DFT results

Crystal; Space group; Case; Method; Remark; Result
MgCd₂Hg₂S₅; Imm2; -; r2SCAN; -; electron band mass 0.14 m0
PdMgF₆; R-3; keeping the PdZnF₆ lattice; evGW0@r2SCAN; -; calculated minimum direct energy gap 6.281 eV
Ga₅Al₂SbAs₆; R3m; -; HSE06; -; calculated VBM–CBM gap 0.56 eV
YNbO4; P2/c; -; r2SCAN+D3(BJ); -; "direction-averaged hole mass m_h (harmonic mean) 1.778 m0; highest zone-center phonon frequency of the computed cell 808.9 1/cm"
Rh₂AuAl; P4/mmm; -; MS2; -; "electronic density of states near the Fermi level (within about 0.2 eV) 0.895 states/eV per atom; average electron speed at the Fermi level 3.086 10⁵ m/s"
Ni₂ZrGe₂; I4/mmm; -; HSE06; -; calculated VBM–CBM gap 0.00 eV
Hf₄ZnAlN₂; P-6m2; -; SevenNet-0 (machine-learned potential); -; compression modulus 143 GPa
Al2Ir; C2/m; -; PBEsol; without LO-TO splitting; highest optical phonon frequency at Γ 419 1/cm
Rb₂ScInBr₆; R-3; -; mTASK; -; electron band mass 1.55 m0
LaRu₂Ga₂B; P4/mmm; -; PBEsol; -; compression modulus 152 GPa
CsRbH₄As₂; Pm; -; BLYP; -; cell volume per atom 28.8 Å³/atom
Ga5AsSb4; I-4m2; on the lattice of In5AsSb4; PBEsol; -; electronic density of states near the Fermi level (within about 0.2 eV) 0.072 states/eV per atom